Simulation summary

Formula  Case  Theory  Remark  Result
bare (0001)-oriented ruthenium surface  C atom (in C4H10NSi; bonded to 3 H and C) of reacted SiH3(NEt2) (split into C4H10NSi (on Ru) and 3 × H (on Ru)), at a coverage of 0.99/nm²  r2SCAN ΔSCF on r2SCAN+rVV10 geometries  its lab check passed, but had no case like this; other products may be lower; the hole is probably overscreened in this small cell; a charge-transfer final state, so the main line may lie higher  core-level C 1s binding energy (from the Fermi level, calibrated to one measured line) 285.07 eV
amorphous HfO2 surface with OH at an areal density of 6.7 nm⁻²  C atom (bonded to 2 H, N and C; one of 2 alike) of intact adsorbed trimethyl(pyrrolidino)silane, at a coverage of 0.84/nm²  HSE06 ΔSCF on r2SCAN+rVV10 geometries  its lab check passed, but had no case like this; one small patch, and a learned potential made the glass  core-level C 1s binding energy (from the vacuum level of the adsorbate-free surface, calibrated to one measured line) 289.97 eV
(101) face of alpha-cristobalite (SiO2) bearing 4.9 silicon-bonded CH3 groups per square nanometer  surface C atom (bonded to 3 H, and to C of the adsorbate; 1.8 Å above the adsorbate-free surface's top heavy atom) beside reacted acetylacetone (enol) (turned into C6H11O2 (with CH3 from the slab, on Si)), at a coverage of 0.61/nm²  r2SCAN ΔSCF on r2SCAN+rVV10 geometries  its lab check passed, but had no case like this; other products may be lower  core-level C 1s binding energy (from the vacuum level of the adsorbate-free surface, calibrated to one measured line) 289.54 eV
gaseous dicobalt hexacarbonyl tert-butylacetylene (CCTBA)  C atom (bonded to 3 H and C; one of 3 alike), free molecule  r2SCAN ΔSCF on r2SCAN+rVV10 geometries  -  core-level C 1s binding energy (from the vacuum level, calibrated to one measured line) 290.51 eV; core-level C 1s binding-energy shift (relative to C bonded to 4 H in gaseous CH4) -0.33 eV; initial-state part of the C 1s shift (relative to C bonded to 4 H in gaseous CH4) 0.73 eV; final-state (screening) part of the C 1s shift (relative to C bonded to 4 H in gaseous CH4) -1.06 eV
Si(110) with a full monolayer of H, one bound to each top Si atom  C atom (in C3H9Si; bonded to 3 H and Si; one of 3 alike) of the adsorbed product of the step Si-H* + SiMe3(NMe2) → Si-SiMe3* + HNMe2, at a coverage of 0.80/nm²  HSE06 ΔSCF on r2SCAN+rVV10 geometries  its lab check passed, but had no case like this; the product may have lower forms  core-level C 1s binding energy (from the vacuum level of the adsorbate-free surface, calibrated to one measured line) 288.70 eV
Si0.5Ge0.5(100)-(2×1), with one H on each dimer atom  C atom (in C5H9N2, which has no bond to the surface; bonded to H, C and N; one of 2 alike) of reacted 1,3-dimethylimidazol-2-ylidene (turned into C5H9N2 (with H from the slab, with no bond to the surface)), coverage 0.82 per nm²  PBEsol ΔSCF on r2SCAN+rVV10 geometries  one random arrangement of the alloy; other products may be lower  core-level C 1s binding energy (from the vacuum level of the adsorbate-free surface, calibrated to one measured line) 290.32 eV
gaseous chlorotrimethylsilane (SiMe3Cl)  C atom (bonded to 3 H and Si; one of 3 alike), isolated molecule  r2SCAN ΔSCF on r2SCAN+rVV10 geometries  -  core-level C 1s binding energy (from the vacuum level, calibrated to one measured line) 290.15 eV; core-level C 1s binding-energy shift (relative to C bonded to 4 H in gaseous CH4) -0.69 eV; initial-state part of the C 1s shift (relative to C bonded to 4 H in gaseous CH4) 0.16 eV; final-state (screening) part of the C 1s shift (relative to C bonded to 4 H in gaseous CH4) -0.85 eV
clean (010) face of orthorhombic NiSi (Pnma, shortest axis b)  C atom (bonded to 2 H, N and C; one of 2 alike) of intact adsorbed HNEt2, at a coverage of 0.89/nm²  r2SCAN ΔSCF on r2SCAN+rVV10 geometries  its lab check passed, but had no case like this; the thin slab distorts; the surface is metastable, as it has a lower form  core-level C 1s binding energy (from the Fermi level, calibrated to one measured line) 286.30 eV